First-principles data

| crystal | symmetry | case | theory | remark | result |
|---|---|---|---|---|---|
| tetragonal Sr2HfSnO6 | I4/m, no. 87 | -3% biaxial strain in (001), no Poisson relaxation | MACE-MPA-0 (machine-learned potential) | - | E_strain 27.89 meV atom⁻¹; avg. in-plane stress (+ = tension) -11.67 GPa |
| tetragonal Pb2SeTe | P4mm, no. 99 | uniaxial strain ε = -0.5% along [001] | DFT (LDA) | without LO-TO splitting | highest optical phonon frequency at Γ 109 cm-1 |
| SnSiSSe3 | - | isolated sheet | PW91 | doubtful | ionisation energy 6.0 eV |
| CsSnBrI2 perovskite | P4/mmm, no. 123 | (001)-plane biaxial strain: -1.5% | rev-vdW-DF2 | doubtful | E_strain 3.077 meV atom⁻¹ |